Calculated properties

transition state for the gas-phase protolysis reaction TiI₄ + N₂H₄ → Ti(NH₂NH)I₃ + HI, 2-step reaction in the singlet state, step 1 by ωB97X-D3(BJ) → d(H–I) for the bond formed by the reaction 2.30 Å, Mayer bond order (MBO) of the H–I bond created during the reaction 0.30
AlN glass, reaction Al-N + NH3 → Al-NH2 + H-N of one molecule with one Al-N bond, mean over 3 typical bonds by r2SCAN+rVV10 (remark: this method missed its lab check on reaction energies; a learned potential made the glass; the search is unsure in glasses with a metal; many such bonds gave no path; at some sites the attacked bond doesn't fully break; at some sites it includes a lasting rearrangement of the glass) → reaction energy relative to the gas-phase molecule and the pristine glass (negative = exothermic) 2.24 eV
a free-standing (111) film of 5 cation layers cut from polar orthorhombic (Pca21) Hf0.5Zr0.5O2, polar axis c, Hf and Zr in alternate planes, with 4 × (O replaced by 2 F) on each face per 45 Å² cell by PBEsol on r2SCAN+rVV10 geometries (remark: not checked against measurements) → E$_{rel}$ of the parent crystal (reference: bulk monoclinic P21/c) 55.2 meV per cation, vacuum level on the side the polarization points toward minus that on the opposite side -0.62 eV
gas-phase dissociative electron attachment e⁻ + AlMe3 → AlMe2 + CH3⁻ by CCSD(T)//ωB97X-D3(BJ) (remark: not checked against measurements) → minimum energy thermochemically required for the reaction at 0 K 3.49 eV
Ru(0001) (clean surface), reaction [C2H3O2]* + Ru(cymene)(chd) → [C2H3O2]Ru(cymene)* + chd (Ru(cymene)(chd) = (1,3-cyclohexadiene)(p-cymene)ruthenium) at a full inhibitor layer of acetic acid (bound by AcOH → C2H3O2* + ½ H2; 7.6 per nm²), 1.57 nm² cell by r2SCAN+rVV10 (remark: not checked against measurements; from a constrained structure, not a true saddle; the constraint may raise the top) → apparent barrier (transition state vs. separated reactants) 2.67 eV, activation barrier from the adsorbed state 3.25 eV
reaction Al(CH$_{3}$)$_{3}$* + RhCl(CO)$_{2}$* → Al(CH$_{3}$)$_{3}$Cl* + Rh(CO)$_{2}$* on the Al/Rh-terminated RhAl(110) surface by harmonic transition-state theory on RPBE//rev-vdW-DF2 → common logarithm of the rate constant of the forward reaction in s⁻¹ per site, at 200 °C and unit coverages 8.6, common logarithm of the rate constant of the forward reaction in s⁻¹ per site, at 300 °C and unit coverages 9.4, common logarithm of the rate constant of the forward reaction in s⁻¹ per site, at 400 °C and unit coverages 9.9
antipolar Pbca polymorph of Hf$_{0.5}$Zr$_{0.5}$O$_{2}$ co-substituted with gadolinium (6.25% of metal sites) and germanium (3.12% of metal sites) and compensated by oxygen vacancies (1.56% of oxygen sites), stress-free, one quasi-random Zr15Hf14Gd2GeO63 cell by r2SCAN+rVV10 → average AIM (Bader) charge of Gd 2.21 e, average AIM (Bader) charge of Hf 2.72 e, average AIM (Bader) charge of Zr 2.69 e, average AIM (Bader) charge of Ge 2.53 e, average AIM (Bader) charge of O -1.35 e
β-Si$_{3}$N$_{4}$(0001) surface with 6.0 NH$_{2}$ and 6.0 NH groups per nm², C atom (in C6H18N3Ti; bonded to 3 H and N; one of 6 alike) of the adsorbed product of the step N-H* + Ti(NMe2)4 → N-Ti(NMe2)3* + HNMe2, coverage 0.67 per nm² by HSE06 ΔSCF on r2SCAN+rVV10 geometries (remark: its lab check passed, but had no case like this; the product may have lower forms) → BE(C 1s) relative to E$_{vac}$ of the surface prior to adsorption (single-line experimental calibration) 289.95 eV
(100) face of Cu$_{2}$O with 5.6 bridging OH groups per square nanometer, as a model of natively oxidized copper, against amorphous SiO$_{2}$ with 4.1 OH groups per square nanometer, initial uptake of RuO4 with no inhibitor, precursor at 10 Pa by transition-state theory on HSE06-D3(BJ)//r2SCAN+rVV10 (no better than guessing on published processes) (remark: r2SCAN+rVV10 missed its lab check on sticking probabilities; first steps on ideal surfaces, not a film's selectivity; one patch of a glass that a learned potential made; the limits are for a further step that takes 1 s or no time; the slab has a lower form; this approach missed its lab check on selectivity; uptake on oxidised Cu may be too high) → lower limit of log10(uptake rate on oxidized Cu / uptake rate on SiO$_{2}$) at 150 °C 13.4, lower limit of log10(uptake rate on oxidized Cu / uptake rate on SiO$_{2}$) at 250 °C 9.6, lower limit of log10(uptake rate on oxidized Cu / uptake rate on SiO$_{2}$) at 350 °C 5.9, upper limit of the common logarithm of the ratio of the uptake rate on oxidized copper to that on SiO$_{2}$ at 150 °C 25.0, upper limit of the common logarithm of the ratio of the uptake rate on oxidized copper to that on SiO$_{2}$ at 250 °C 23.3, upper limit of the common logarithm of the ratio of the uptake rate on oxidized copper to that on SiO$_{2}$ at 350 °C 22.2
SiO$_{2}$/Si$_{3}$N$_{4}$, N vacancy (charge -2; spin moment 1 μB; 4.6 Å into the amorphous Si3N4 from the interface; nearest its centre are Si at 1.3 Å, Si at 2.0 Å and N at 2.5 Å) in a stack by PBEsol on HSE06 geometries (remark: atoms' shifts narrowly missed their lab check; one small model of the interface; atoms move off their sites) → initial-state shift in the 1s binding energy of one nitrogen atom caused by the defect centered 2.8 Å away -0.77 eV, defect-induced N 1s XPS binding energy shift in the initial-state approximation, averaged over 2 atoms located 2.9 Å from the center of the defect -1.11 eV, initial-state shift in the 1s binding energy of one nitrogen atom caused by the defect centered 3.0 Å away -1.04 eV, initial-state shift in the 2p binding energy of one silicon atom caused by the defect centered 3.1 Å away -1.18 eV, initial-state contribution to the defect-induced Si 2p binding-energy shift ΔE$_{B}$ of an individual atom 3.2 Å from the defect center (algebraically lower of 2 distinct shifts at that distance) -1.15 eV, defect-induced chemical shift of the silicon 2p binding energy (initial state, one atom, higher-valued of 2 environments at 3.2 Å from the defect centre) -0.94 eV
Ga(OH)$_{2}$(H$_{2}$O)-AsH$_{2}$ + H$_{2}$O$_{2}$ reaction in water (Ga–As bond oxidation, cluster model of GaAs), 3 further explicit waters, etchant at 1 mol/L, multistep oxidation by DLPNO-CCSD(T)/CBS//B3LYP-D4 plus ωB97M-V/SMD solvation (remark: this method missed its lab check; the change with temperature is unreliable; B3LYP-D4 and ωB97M-V disagree, so the saddle may be misplaced; the metal has fewer neighbors than in many solids, so may react far more easily than its film; the metal may hold too few waters; ωB97M-V's barriers on metals are below measured ones) → base-10 logarithm of the per-bond Eyring rate in s⁻¹ at 80 °C and an etchant concentration of 1 mol L⁻¹ -3.1
the second transition state in the aqueous cleavage of the In-O bond of In(OH)2(H2O)-OIn(OH)2(H2O) (a cluster model of In2O3) by H3PO4, 3 further explicit waters, etchant at 1 mol/L, a path on which the metal first binds the new group; at this point: H transfer by B3LYP-D4/C-PCM → indium–oxygen separation along the bond to the leaving group 2.170 Å, magnitude of the unstable-mode frequency 150 cm^-1
HfO$_{2}$:Al,Ta (12.5 and 12.5 cat%, respectively) in the monoclinic P21/c phase, stress-free, one quasi-random Hf24Al4Ta4O64 cell by r2SCAN+rVV10 → average AIM (Bader) charge of Al 2.60 e, average AIM (Bader) charge of Hf 2.72 e, average AIM (Bader) charge of Ta 3.03 e, average AIM (Bader) charge of O -1.37 e
dissociation of adsorbed SiH$_{3}$CH$_{2}$CHCH$_{2}$ into adsorbed SiH$_{2}$CH$_{2}$CHCH$_{2}$ and H on the Co/Si-terminated CoSi(100) surface by optB88-vdW//rev-vdW-DF2 (remark: the same calculation in rev-vdW-DF2 missed its lab check; the barrier may be too low, as DFT didn't follow the whole path; it probably has a faster way to split) → forward activation barrier from the adsorbed reactant 0.31 eV, saddle-point energy with respect to the gaseous reactant -1.78 eV
gaseous GaH2(OEt), name: ethoxodihydridogallium by B2GP-PLYP-D3(BJ)//ωB97X-D3(BJ) (remark: not checked against measurements) → VIE 10.13 eV, adiabatic ionization energy 9.30 eV, electron affinity (adiabatic) 0.19 eV, vertical detachment energy of the anion 1.08 eV
transition state for diffusion of O into the Si-terminated MnP-type RhSi(011) surface, axes b < a < c, 1.3 O atoms/nm², between its most stable site on the surface and that up to 2.15 Å deep by rev-vdW-DF2 → O height above the topmost atoms of the clean surface -1.07 Å, distance between O and the closest Si atom 1.70 Å, distance between O and the closest Rh atom 2.05 Å, atoms-in-molecules (AIM) charge of oxygen -1.54 e